- chlorinated rutile TiO2(110), with 2.6 terminal Cl and 2.6 bridging Cl per nm², S atom (bonded to H and C, and to Ti of the surface; donating an H bond to O) of intact adsorbed EtSH, coverage 0.87 per nm²: HSE06 ΔSCF on r2SCAN+rVV10 geometries (remark: its lab check passed, but had no case like this) E$_{B}$(S 2p3/2) (adsorbate-free surface E$_{vac}$ = 0, calibrated to one experimental line) 169.48 eV
- hydroxylated m-ZrO$_{2}$($\bar{1}$11) at a bridging OH coverage of 4.5 nm⁻², S atom (bonded to H and C, and to Zr of the surface) of intact adsorbed PhSH, coverage 0.75 per nm²: PBEsol ΔSCF on r2SCAN+rVV10 geometries (remark: its lab check passed, but had no case like this; at best metastable, as a reacted form is lower) E$_{B}$(S 2p3/2) (adsorbate-free surface E$_{vac}$ = 0, calibrated to one experimental line) 168.79 eV
- fluorinated monoclinic HfO2(-111), with 18.3 F per nm², S atom (bonded to H and C, and to Hf of the surface) of intact adsorbed MeSH, coverage 0.76 per nm²: PBEsol ΔSCF on r2SCAN+rVV10 geometries (remark: its lab check passed, but had no case like this; the surface is metastable, as it has a lower form; a bond of the surface opens) E$_{B}$(S 2p3/2) (adsorbate-free surface E$_{vac}$ = 0, calibrated to one experimental line) 170.00 eV
- zinc-blende ZnS(110) with 1 H$_{2}$S per top Zn (⅓ dissociated into SH and H), surface S atom (bonded to Zn, and to Ti of the adsorbate; accepting 2 H bonds from S; 0.1 Å below the adsorbate-free surface's top heavy atom) beside the adsorbed product of the step S-H* + TiCl4 → S-TiCl3* + HCl, coverage 0.82 per nm²: PBEsol ΔSCF on r2SCAN+rVV10 geometries (remark: its lab check passed, but had no case like this; the surface is metastable, as it has a lower form; the product may have lower forms) E$_{B}$(S 2p3/2) (adsorbate-free surface E$_{vac}$ = 0, calibrated to one experimental line) 166.37 eV, ΔBE(S 2p3/2) vs. the substrate peak -0.10 eV
- p(2×2)-O/Ir(111) (0.25 ML, fcc hollow), S atom (in OS; bonded to O, and to O and Ir of the surface) of reacted SOCl2 (split into ClOS (on Ir and O) and Cl (on Ir)), coverage 0.98 per nm²: r2SCAN ΔSCF on r2SCAN+rVV10 geometries (remark: other products may be lower) S 2p3/2 binding energy (referenced to the Fermi level, calibrated to one measured line) 165.37 eV